PtPdGeSi (space group Pmn2$_{1}$, no. 31), SL with (m, n) = (2, 2) | GGA-PBEsol | formation energy: -0.60 eV per atom
ZrBr2Cl2 (space group P-1), 1 + 1 superlattice | PBE+D3(BJ) | volume: 30.3 Å^3/atom
ZrHfS$_{2}$Se$_{2}$ (space group P3m1, no. 156), SL with (m, n) = (2, 2) | PET-MAD-S 1.6+D3(BJ) (machine-learned potential) | incompressibility: 35 GPa
Ga4PAsBi2 (space group Cm) | r²SCAN | computed E$_{gap}$: 0.00 eV